Q: What does r2SCAN give for BeCaB2O5 in #14?
A: The effective mass of holes in the b direction is 4.5 m_0, the hole eff. mass (a direction) is 5.9 m_0 and the effective mass of holes along c* is 47 m_0.

Q: What does r2SCAN give for Re3YbO12 in #176?
A: The effective hole mass parallel to the ab plane is 22 m_0 and the hole mass parallel to the c-axis is 8.0 m_0.

Task: estimate the r2SCAN result for ordered Ga0.5Al0.5As0.5P0.5 in #160.
Answer: effective hole mass parallel to the ab plane 0.37 m_0 and hole mass parallel to the c-axis 0.91 m_0

Task: estimate the r2SCAN result for Al3TlS5 in #12.
Answer: hole effective mass at 6° from the a* axis 0.48 m_0, m* of holes at 6° from the c-axis 1.9 m_0 and effective mass of holes in the b direction 2.3 m_0

Q: What does r²SCAN+rVV10 give for CsKBeBr4 in P21/m?
A: The effective mass of holes in the b direction is 0.86 m_0, the hole eff. mass (a direction) is 4.3 m_0 and the effective mass of holes along c* is 16 m_0.

Q: What does r²SCAN+rVV10 give for C10H8I2N2O2Pb in #15?
A: The m* of holes at 3° from the c-axis is 4.8 m_0 and the effective mass of holes in the b direction is 22 m_0.

Q: What does r²SCAN+rVV10 give for NbOIBr2 in #5?
A: The effective mass of holes in the b direction is 0.96 m_0, the hole effective mass at 9° from the normal to the ab plane is 5.2 m_0 and the hole effective mass at 9° from the a axis is 14 m_0.

Q: What does r2SCAN give for CuAcTeO6 in #149?
A: The effective hole mass parallel to the ab plane is 6.4 m_0 and the hole mass parallel to the c-axis is 9.4 m_0.

Task: estimate the r²SCAN+rVV10 result for C14H26N2O8 in #5.
Answer: hole effective mass at 32° from the normal to the ab plane 4.5 m_0, effective mass of holes in the b direction 9.3 m_0 and effective mass of holes at an angle of 19° to [10−1] 20 m_0

Task: estimate the r2SCAN result for Zr3O3N2 in #63.
Answer: hole eff. mass (a direction) 0.47 m_0, hole mass parallel to the c-axis 2.4 m_0 and effective mass of holes in the b direction 4.3 m_0

Task: estimate the r²SCAN+rVV10 result for YNaBr4 in #10.
Answer: hole effective mass at 3° from the a* axis 0.80 m_0, effective mass of holes in the b direction 2.6 m_0 and m* of holes at 3° from the c-axis 4.0 m_0

Q: What does r²SCAN+rVV10 give for C6H8N2O3 in P-1?
A: The hole effective mass at 15° from the a* axis is 1.6 m_0, the effective mass of holes at 16° to the b-axis is 7.3 m_0 and the hole effective mass at 8° from the normal to the ab plane is 29 m_0.

Task: estimate the r2SCAN result for GaNa3S3 in #14.
Answer: effective mass of holes at an angle of 16° to [10−1] 1.9 m_0, effective mass of holes at an angle of 25° to [101] 4.7 m_0 and effective mass of holes in the b direction 6.5 m_0

Q: What does r2SCAN give for Bi3BS6 in #36?
A: The hole mass parallel to the c-axis is 0.53 m_0, the hole eff. mass (a direction) is 2.0 m_0 and the effective mass of holes in the b direction is 3.7 m_0.

Q: What does r²SCAN+rVV10 give for NaMg2(SO3)2(OH)·H2O in #2?
A: The effective mass of holes at an angle of 2° to [111] is 1.3 m_0, the hole effective mass at 11° from the a axis is 10 m_0 and the effective mass of holes at an angle of 15° to [01−1] is 43 m_0.

Task: estimate the r2SCAN result for strontium hafnate in #74.
Answer: hole eff. mass (a direction) 1.8 m_0, hole mass parallel to the c-axis 1.8 m_0 and effective mass of holes in the b direction 6.8 m_0